First-principles data

Al<sub>3</sub>GaSc<sub>2</sub>N<sub>6</sub> (space group Cm), v<sub>Sc</sub><sup>×</sup> center (site 1 of 2), supercell of 36 atoms; PBEsol; maximum site-projected spin moment 0.486 μB
SnCrCuS<sub>4</sub> (space group Imma); PBEsol; maximum site-projected spin moment 2.508 μB
WMoSSe<sub>3</sub> (space group P3m1), v<sub>W</sub><sup>×</sup> center, supercell of 24 atoms; HSEsol; maximum site-projected spin moment 0.006 μB
InScN<sub>2</sub> (space group R-3m), v<sub>In</sub><sup>×</sup> center, supercell of 28 atoms; mBJ; maximum site-projected spin moment 0.382 μB
Al<sub>4</sub>Tb (space group Imma); PBEsol; maximum site-projected spin moment 5.903 μB
Al<sub>2</sub>GeSiO<sub>7</sub> (space group Cm), F<sub>O</sub> center (site 5 of 5), x_F = 14.3%; HSE06@PBE (remark: doubtful: differences from other cells or methods may come from unequal k-meshes, smearings or other settings); maximum site-projected spin moment 0.244 μB
MgO (space group I4/mmm), neutral Mg vacancy, under -1.2% of biaxial strain in the (001) plane, 32-atom cell; PBE; maximum site-projected spin moment 0.157 μB
SnVS<sub>4</sub> (space group C2/m); HSE06; maximum site-projected spin moment 1.139 μB
manganese monoselenide (MnSe) (space group R-3m); revPBE; maximum site-projected spin moment 4.193 μB
CdCl2-type cobalt dichloride (space group R-3m); HSE06; maximum site-projected spin moment 2.669 μB [expt.: ordered moment 3.1 μB (rhombohedral, for Co, neutron diffraction)]
B2 iron rhodium (space group Pm-3m); PBE; maximum site-projected spin moment 3.232 μB [expt.: ordered moment 3.2 μB (CsCl type, for Fe, ferromagnetic phase, above transition, neutron diffraction)]
FeGa<sub>15</sub>Se<sub>16</sub> (space group P3m1); PBEsol; maximum site-projected spin moment 2.716 μB
Si<sub>2</sub>GeSn (space group P3m1), v<sub>Si</sub><sup>×</sup> center (next to 1 Ge and 3 Sn), supercell of 36 atoms; PBEsol; maximum site-projected spin moment 0.000 μB
SrBaO<sub>2</sub> (space group P4/mmm), Cs<sub>Ba</sub> center, 1/8 substitution; vdW-DF-cx; maximum site-projected spin moment 0.158 μB
chromium thiobromide (CrSBr), freestanding sheet; r2SCAN; maximum site-projected spin moment 3.070 μB
chromous fluoride (CrF<sub>2</sub>) (space group P2<sub>1</sub>/c), (010) surface plane, 11.6 Å thin film; PBE+U; maximum site-projected spin moment 3.840 μB